Calculated properties

SCAN gives chalcopyrite copper aluminum diselenide a hole effective mass (harmonic mean over directions) of 0.471 mₑ.

PBEsol gives Pb4S3Se (P21/m) (remark: doubtful) a hole effective mass (harmonic mean over directions) of 0.118 mₑ.

HLE17 gives a two-dimensional structure of triclinic SiAsS (P-1) (1L) a hole effective mass (harmonic mean over directions) of 2.498 mₑ.

rVV10 predicts that monoclinic SrPb2O2Cl2 (C2/m) (remark: doubtful) has a hole effective mass (harmonic mean over directions) of 2.906 mₑ.

GAM gives tetragonal Pb5SSe2Te2 (I4mm) a hole effective mass (harmonic mean over directions) of 0.298 mₑ.

r2SCAN+rVV10 gives triclinic Co2Se2BrCl (P-1) (remark: doubtful) a hole effective mass (harmonic mean over directions) of 2.381 mₑ.

vdW-DF gives Ca3Hf2SnN6 (C2/m) a hole effective mass (harmonic mean over directions) of 0.416 mₑ and a formation energy referenced to the R-3m phases of CaHfN2 and CaSnN2 of 39.82 meV per atom.

LDA gives La4H3F9 (Cm) (remark: doubtful) a hole effective mass (harmonic mean over directions) of 4.561 mₑ.

r2SCAN+SOC predicts that trigonal Na2CdSTe (P3m1) has a hole effective mass (harmonic mean over directions) of 0.317 mₑ.

r2SCAN+D3(BJ) gives a sheet of ZrPt2Se5Te (Cm) (2 layers) a hole effective mass (harmonic mean over directions) of 1.374 mₑ.

HISS gives monoclinic ScBiO4 (P2/c) (remark: doubtful) a hole effective mass (harmonic mean over directions) of 1.492 mₑ.

rVV10 predicts that trigonal Ca2OCl2 (P-3m1) has a hole effective mass (harmonic mean over directions) of 1.365 mₑ.

LDA predicts that monoclinic GeSiS3 (P2_1/c) has a hole effective mass (harmonic mean over directions) of 3.250 mₑ.

r²SCAN gives hexagonal InAl2P2As (P6_3mc) a hole effective mass (harmonic mean over directions) of 0.287 mₑ.

r2SCAN+D3(BJ) predicts that orthorhombic CaSn2O3 (Pnma) has a hole effective mass (harmonic mean over directions) of 1.064 mₑ.

PBEsol predicts that rhombohedral CsRbO (R3m) (remark: doubtful) has a hole effective mass (harmonic mean over directions) of 5.538 mₑ.